Simulation summary

formula	case	method	remark	result
bare TiN(100) slab	inhibitor layer of 3-hexyne (bound by hexyne → C6H9* + ½ H2), in-plane cell area 1.78 nm²	rev-vdW-DF2//r2SCAN+rVV10	r2SCAN+rVV10 missed its lab check on layers' densities and losses; its electronic state is in doubt	differential adsorption reaction energy per molecule, 0 → 0.6 molecules/nm² (negative = exothermic) -0.70 eV; differential adsorption reaction energy per molecule, 0.6 → 1.1 molecules/nm² (negative = exothermic) -0.80 eV; differential adsorption reaction energy per molecule, 1.1 → 1.7 molecules/nm² (negative = exothermic) -0.88 eV; differential adsorption reaction energy per molecule, 1.7 → 2.2 molecules/nm² (negative = exothermic) -0.76 eV; differential adsorption reaction energy per molecule, 2.2 → 2.8 molecules/nm² (negative = exothermic) -0.24 eV; differential adsorption reaction energy per molecule, 2.8 → 3.4 molecules/nm² (negative = exothermic) 0.49 eV
β-Si3N4(0001) surface with OH and NH densities of 6.0 and 6.0 nm⁻², respectively	inhibitor layer of trimethoxy(propyl)silane (bound by Si(nPr)(OMe)3 + H* → SiC5H13O2* + CH4O), in-plane cell area 1.50 nm²	HSE06-D3(BJ)//r2SCAN+rVV10	r2SCAN+rVV10 missed its lab check on layers' densities and losses; the slab has a lower form; this layer may not form	differential adsorption reaction energy per molecule, 0 → 0.7 molecules/nm² (negative = exothermic) -0.93 eV; differential adsorption reaction energy per molecule, 0.7 → 1.3 molecules/nm² (negative = exothermic) -0.94 eV; differential adsorption reaction energy per molecule, 1.3 → 2 molecules/nm² (negative = exothermic) -0.91 eV; differential adsorption reaction energy per molecule, 2 → 2.7 molecules/nm² (negative = exothermic) 0.14 eV
pristine m-WO3(001)	ordered monolayer of the phosphonic acid C10H6F17O3P (R-PO(OH)2 → RPO3H* + H*, R = 1H,1H,2H,2H-perfluorodecyl, H* on a surface anion)	BEEF-vdW on rev-vdW-DF2 geometries	not checked against measurements; a small difference, which magnifies errors; at one density or more, protons moved, so the layer isn't quite the equation's product	incremental reaction energy per added molecule (1.84 → 3.69 nm⁻², negative if exothermic) -2.2 eV
bare Ru(0001)	inhibitor layer of butanethiol (bound by BuSH → C4H9S* + ½ H2), 1.57 nm² cell	r2SCAN+rVV10	this method missed its lab check on layers' densities and losses	differential adsorption reaction energy per molecule, 4.4 → 5.1 molecules/nm² (negative = exothermic) -1.85 eV; differential adsorption reaction energy per molecule, 5.1 → 5.7 molecules/nm² (negative = exothermic) -1.70 eV; differential adsorption reaction energy per molecule, 5.7 → 6.3 molecules/nm² (negative = exothermic) -0.46 eV
bare rutile SnO2(110)	ordered monolayer of the phosphonic acid C18H39O3P (R-PO(OH)2 → RPO3H* + H*, R = octadecyl, H* on a surface anion)	rev-vdW-DF2	not checked against measurements; sensitive to the slab's thickness; a small difference, which magnifies errors; at one density or more, a proton has passed between the heads, so the equation gives their average form; at one density or more, protons moved, so the layer isn't quite the equation's product	incremental reaction energy per added molecule (2.33 → 3.11 nm⁻², negative if exothermic) -3.5 eV
clean Cu(111)	inhibitor layer of trichloro(propyl)silane (bound by Si(nPr)Cl3 → SiC3H7Cl2* + Cl*), in-plane cell area 1.48 nm²	optB88-vdW//r2SCAN+rVV10	r2SCAN+rVV10 missed its lab check on layers' densities and losses	differential adsorption reaction energy per molecule, 0 → 0.7 molecules/nm² (negative = exothermic) -1.06 eV; differential adsorption reaction energy per molecule, 0.7 → 1.3 molecules/nm² (negative = exothermic) -1.26 eV; differential adsorption reaction energy per molecule, 1.3 → 2 molecules/nm² (negative = exothermic) -1.27 eV; differential adsorption reaction energy per molecule, 2 → 2.7 molecules/nm² (negative = exothermic) -0.12 eV
clean Mo(110)	ordered monolayer of the phosphonic acid C11H25O4P (R-PO(OH)2 → RPO3H* + ½ H2, R = 11-hydroxyundecyl)	r2SCAN+rVV10 on rev-vdW-DF2 geometries	not checked against measurements; a small difference, which magnifies errors	incremental reaction energy per added molecule (3.58 → 4.09 nm⁻², negative if exothermic) -5.0 eV; incremental reaction energy per added molecule (4.09 → 4.77 nm⁻², negative if exothermic) -5.0 eV
bare Au(111)	ordered monolayer of the phosphonic acid C12H27O3P (R-PO(OH)2 → RPO3H* + ½ H2, R = dodecyl)	r2SCAN+rVV10 on rev-vdW-DF2 geometries	not checked against measurements; without the herringbone reconstruction; a small difference, which magnifies errors	incremental reaction energy per added molecule (3.43 → 3.92 nm⁻², negative if exothermic) -1.5 eV; incremental reaction energy per added molecule (3.92 → 4.58 nm⁻², negative if exothermic) -2.1 eV
amorphous HfO2 with 6.7×10¹⁴ OH/cm²	inhibitor layer of methanesulfonic acid (bound by MeSO3H + OH* → CH3SO3* + H2O), in-plane cell area 1.19 nm²	r2SCAN+rVV10	this method missed its lab check on layers' densities and losses; one patch of a glass that a learned potential made	differential adsorption reaction energy per molecule, 0 → 0.8 molecules/nm² (negative = exothermic) -1.36 eV; differential adsorption reaction energy per molecule, 0.8 → 1.7 molecules/nm² (negative = exothermic) -1.14 eV; differential adsorption reaction energy per molecule, 1.7 → 2.5 molecules/nm² (negative = exothermic) -1.19 eV; differential adsorption reaction energy per molecule, 2.5 → 3.3 molecules/nm² (negative = exothermic) -0.87 eV; differential adsorption reaction energy per molecule, 3.3 → 4.2 molecules/nm² (negative = exothermic) -0.42 eV; differential adsorption reaction energy per molecule, 4.2 → 5 molecules/nm² (negative = exothermic) 0.07 eV
clean W(110)	inhibitor layer of butanal (bound by butanal → C4H7O* + ½ H2), in-plane cell area 1.48 nm²	rev-vdW-DF2//r2SCAN+rVV10	r2SCAN+rVV10 missed its lab check on layers' densities and losses	differential adsorption reaction energy per molecule, 4 → 4.7 molecules/nm² (negative = exothermic) -0.03 eV
amorphous SiO2 with 4.1 OH per nm²	inhibitor layer of 2,2,6,6-tetramethyl-3,5-heptanedione (enol) (bound by Hthd + OH* → C11H19O2* + H2O), 1.45 nm² cell	rev-vdW-DF2//r2SCAN+rVV10	r2SCAN+rVV10 missed its lab check on layers' densities and losses; one patch of a glass that a learned potential made; the slab has a lower form	differential adsorption reaction energy per molecule, 0 → 0.7 molecules/nm² (negative = exothermic) -0.20 eV
clean Co(0001)	ordered monolayer of the alkyne C14H26 (R-C≡CH → RCC* + ½ H2, R = dodecyl)	r2SCAN+rVV10 on rev-vdW-DF2 geometries	not checked against measurements; a small difference, which magnifies errors	incremental reaction energy per added molecule (3.81 → 4.76 nm⁻², negative if exothermic) -2.6 eV; incremental reaction energy per added molecule (4.76 → 5.44 nm⁻², negative if exothermic) -2.4 eV